Simulation summary

formula	symmetry	system	method	remark	result
MgCdTe2	Cm	-	sX-LDA	-	orientationally averaged effective hole mass (harmonic average) 0.323 m_e
MgMn₂O₈	P3̄m1, trigonal	2D sheet, 3 monolayers	r2SCAN+rVV10	doubtful	orientationally averaged effective hole mass (harmonic average) 2.117 m_e
Cs₂HfBrCl₄I	I4mm, tetragonal	-	GGA-PBEsol	-	orientationally averaged effective hole mass (harmonic average) 0.942 m_e; polycrystalline shear modulus in the Voigt-Reuss-Hill approximation 6.04 GPa; Young's modulus (Voigt–Reuss–Hill average) 15.25 GPa; elastic constant C11 20.74 GPa; elastic constant C12 5.62 GPa; elastic constant C13 7.41 GPa
magnesium sulfide	Cmc2₁, orthorhombic	-	r2SCAN meta-GGA	-	orientationally averaged effective hole mass (harmonic average) 0.750 m_e; polycrystalline shear modulus in the Voigt-Reuss-Hill approximation 21.11 GPa; Young's modulus (Voigt–Reuss–Hill average) 56.77 GPa; Poisson's ratio νH in the Hill approximation 0.345; polycrystalline longitudinal sound velocity 6.553 km s⁻¹; polycrystalline transverse sound velocity 3.191 km s⁻¹
RhTeBr	C2/m, monoclinic	2D sheet, 2 monolayers	DFT-LDA	-	orientationally averaged effective hole mass (harmonic average) 1.799 m_e
Ca₂ZrO₄	Pbam, orthorhombic	-	WC	-	orientationally averaged effective hole mass (harmonic average) 1.624 m_e
MgHg₂Te₃	Cc, monoclinic	-	r2SCAN+D3(BJ)	-	orientationally averaged effective hole mass (harmonic average) 0.167 m_e
LiLuSTe	P3m1, trigonal	-	DFT-LDA	-	orientationally averaged effective hole mass (harmonic average) 0.325 m_e
In₂GaBNP₃	P1, triclinic	-	GGA-PBEsol	doubtful: the gap is so narrow that the bands may be inverted	orientationally averaged effective hole mass (harmonic average) 0.214 m_e
CASN	P2₁, monoclinic	-	r2SCAN meta-GGA	-	orientationally averaged effective hole mass (harmonic average) 1.713 m_e
CdInSbSe	R3m, rhombohedral	-	LAK	-	orientationally averaged effective hole mass (harmonic average) 0.106 m_e
MgCu₂SiSSe₃	Cm, monoclinic	-	GGA-PBEsol	-	orientationally averaged effective hole mass (harmonic average) 0.387 m_e; polycrystalline shear modulus in the Voigt-Reuss-Hill approximation 25.26 GPa; Young's modulus (Voigt–Reuss–Hill average) 67.82 GPa; Poisson's ratio νH in the Hill approximation 0.343; polycrystalline longitudinal sound velocity 4.847 km s⁻¹
Hf₂S₃Se	Pm, monoclinic	-	MGGAC	-	orientationally averaged effective hole mass (harmonic average) 0.390 m_e
BeCdHgS₃	P3m1, trigonal	-	vdW-DF3-opt1	-	orientationally averaged effective hole mass (harmonic average) 0.302 m_e
Zn₂PAt	I4̄2d, tetragonal	-	r2SCAN meta-GGA	-	orientationally averaged effective hole mass (harmonic average) 0.268 m_e
SrZrSb2O8	Cmmm	-	GGA-PBEsol	-	orientationally averaged effective hole mass (harmonic average) 2.664 m_e; polycrystalline shear modulus in the Voigt-Reuss-Hill approximation 72.50 GPa; Young's modulus (Voigt–Reuss–Hill average) 189.2 GPa; maximum phonon frequency at Γ (simulation cell) 761.1 cm⁻¹; Poisson's ratio νH in the Hill approximation 0.305; polycrystalline longitudinal sound velocity 6.717 km s⁻¹
CsRb2MgBr5	Immm	-	HISS	doubtful	orientationally averaged effective hole mass (harmonic average) 2.152 m_e
Pb₃Te₂Br₂	P1̄, triclinic	-	r2SCAN meta-GGA	-	orientationally averaged effective hole mass (harmonic average) 0.370 m_e
Ga₂TeSe	P6₃mc, hexagonal	2D sheet, 3 monolayers	HLE16	-	orientationally averaged effective hole mass (harmonic average) 3.013 m_e
Bi₂Sb₂STe₅	Cm, monoclinic	2D sheet, 2 monolayers	DFT-LDA	doubtful	orientationally averaged effective hole mass (harmonic average) 0.224 m_e
Au₂CdO₄	I4₁/a, tetragonal	-	GGA-PBEsol	-	orientationally averaged effective hole mass (harmonic average) 2.303 m_e
Fr₂Te₃	Cmc2₁, orthorhombic	-	HSE12	doubtful	orientationally averaged effective hole mass (harmonic average) 1.562 m_e
lead(II) oxide	P6₃mc, hexagonal	2D sheet, 1L	TASK	-	orientationally averaged effective hole mass (harmonic average) 1.871 m_e
Y₂ScN₃	P3̄m1, trigonal	-	r2SCAN meta-GGA	-	orientationally averaged effective hole mass (harmonic average) 0.419 m_e